{"formula": "distorted cubic TaN(100) without adsorbates", "case": "surface Ta atom (bonded to 5 N, and to O of the adsorbate; 0.6 Å below the adsorbate-free surface's top heavy atom; one of 2 alike) beside intact adsorbed acetic acid, adsorbate coverage of 0.65 per nm²", "xc": "r2SCAN ΔSCF on r2SCAN+rVV10 geometries", "remark": "its lab check passed, but had no case like this; the thin slab distorts; the surface is metastable, as it has a lower form; the slab is probably too thin, so it may be 0.4 eV off; at best metastable, as a reacted form is lower", "Ta 4f7/2 core-level shift with respect to the substrate line [eV]": -0.05, "initial-state part of BE(Ta 4f7/2) − BE(substrate Ta 4f7/2) [eV]": -0.23, "relaxation contribution to the Ta 4f7/2 chemical shift with respect to the substrate peak [eV]": 0.18}